tetragonal lead titanium oxide (P4mm), C_O defect, at the 2c position, 2 × Ti at ⟨d⟩ = 1.97 Å | HSE06 | distance from the C atom to its nearest neighbour, O (charge +6): 1.27 Å | displacement of the C atom from the lattice site (charge +6): 2.13 Å
Ru(0001) with 1 ML of H in fcc sites, In atom (in a molecule with no bond to the surface; bonded to 3 C) of intact adsorbed InMe3, 0.99 nm⁻² coverage | r2SCAN ΔSCF on r2SCAN+rVV10 geometries (remark: its lab check passed, but had no case like this; its calibration, in a metal, may not carry over; a charge-transfer final state, so the main line may lie higher) | core-level In 3d5/2 binding energy (from the Fermi level, calibrated to one measured line): 443.48 eV
the reaction Si2H6* → SiH3SiH2* + H* on Si-terminated Mo3Si(110) precovered with 5.9 I per nm², 1.35 nm² cell | harmonic transition-state theory on RPBE//rev-vdW-DF2 (remark: getting through the layer probably has a higher barrier) | log10 of the backward rate constant in s⁻¹ (300 °C, per site at unit coverages): 10.7 | log10 of the reaction probability per collision from the gas (300 °C, if the layer doesn't block it): -15.7
Si(111)-2×2 with adatoms plus rest atoms, clean, C atom (in C2H6Al; bonded to 3 H and Al; one of 2 alike) of reacted AlMe3 (split into C2H6Al (on Si) and CH3 (on Si)), 0.65 nm⁻² coverage | r2SCAN on r2SCAN+rVV10 geometries (remark: the real surface's full reconstruction is left out; other products may be lower) | Bader charge of C (ground state): -0.65 e | Bader charge of C (with the core hole, counting its charge): -1.34 e | adsorbate's gain of Bader electrons with the core hole (which overstates the charge transfer): 0.25 | range of the initial-state C 1s shifts over the like atoms (highest less lowest): 0.07 eV
amorphous mixed oxide of indium, gallium and zinc in the atomic proportions 1:3:6, O atom (bonded to 4 Zn; 2.77 Å from the defect) at an O vacancy with one H 2.9 Å away (charge -1; as H on metal; the missing O was bonded to 1 Ga and 3 Zn; the metals nearest to the vacant site are Zn at 1.7 Å, Ga at 1.7 Å, Zn at 1.7 Å, Zn at 2.6 Å and Zn at 2.9 Å) | r2SCAN (remark: not checked against measurements; a learned potential made the glass; metals trap two of the electrons, and in HSE06 such forms are almost never as stable as charge +1; without the cell's charged background, about 0.2 eV higher per unit of positive charge; with the core hole its sign may differ) | initial-state O 1s binding-energy shift (relative to its element's mean in the defect-free film): -0.02 eV | initial-state O 1s binding-energy shift (relative to the same atom without the defect): 0.16 eV
an As vacancy near the interface of Al2O3 on As-terminated GaAs(001), 6.5 Å into the GaAs from interface 1, the upper As-terminated (001) face of GaAs against Al2O3, at a site bonded to 4 Ga | HSE06 (remark: one site in one model; one charge is only metastable; this method missed its lab check; includes rebonding) | vertical level above valence band of GaAs (charge +2 to +1): 0.41 eV | relaxation energy after the vertical transition (charge +2 to +1): 0.78 eV | mass-weighted displacement ΔQ between the charge states (+2/+1): 10.5 amu^½ Å
aqueous [VOF2(H2O)3]/[VF2(OH)(H2O)3] couple, [VOF2(H2O)3] + H⁺ + e⁻ ⇌ [VF2(OH)(H2O)3] | LC-ωPBE-D3(BJ)/SMD//B3LYP-D4 with no outer waters (remark: the same calculation in ωB97M-V/SMD missed its lab check; the method's mean absolute error on like measurements is 0.44 V) | standard reduction potential vs SHE: 0.51 V
HCOOH* + F* -> HCOO* + HF* on Ir (100) | non-spin-polarized r2SCAN+rVV10//rev-vdW-DF2 (remark: the same calculation in rev-vdW-DF2 missed its lab check; these minima needn't be the lowest) | forward barrier from the local minimum just before the transition state: 0.059 eV | reverse barrier from the local minimum just after the transition state: 0.021 eV
amorphous In-Ga oxide (In:Ga = 1:1), H atom (of a hydroxyl; nearest O at 0.966 and 2.39 Å; its O has Ga at 1.90 Å (which has 5 O), In at 2.08 Å (5 O)) at interstitial H (charge +1; as a hydroxyl; nearest metals In at 2.5 Å, Ga at 2.5 Å, Ga at 2.7 Å, Ga at 3.1 Å and Ga at 3.1 Å) | HSE06 on r2SCAN geometries (remark: such values missed their lab check, which had only other elements; a learned potential made the glass; includes a lasting rearrangement of the glass) | quadrupole coupling C_Q of ²H: 0.299 MHz | field-gradient asymmetry η: 0.05
an intermediate of the gas-phase insertion TiF4 + GeH2 → Ti(GeH2F)F3, singlet, with both the old and the new bonds, off the path | PBE0-D3(BJ)//ωB97X-D3(BJ) (remark: not checked against measurements) | enthalpy at 298 K relative to the separated reactants: -63.7 kJ/mol
gaseous Ru(allyl)Br, name: (allyl)bromoruthenium | G0W0@ωB97X-D3(BJ)//ωB97X-D3(BJ) (remark: not checked against measurements) | binding energy of occupied level 13 (counted from the highest, with levels of like energy grouped): 12.3 eV | binding energy of occupied level 14 (counted from the highest, with levels of like energy grouped): 12.4 eV | binding energy of occupied level 15 (counted from the highest, with levels of like energy grouped): 14.1 eV | binding energy of occupied level 16 (counted from the highest, with levels of like energy grouped): 14.7 eV | binding energy of occupied level 17 (counted from the highest, with levels of like energy grouped): 15.6 eV | binding energy of occupied level 18 (counted from the highest, with levels of like energy grouped): 17.3 eV
rutile TiO2 (P42/mnm), Pt on Ti's site, charge -1, spin 1/2, about D2h symmetry, nucleus: Pt with 6 O at 2.02 to 2.08 Å, part of the defect and with the most spin | PBEsol on HSE06 geometries | net spin on the atom (in its Voronoi cell): 0.311 electrons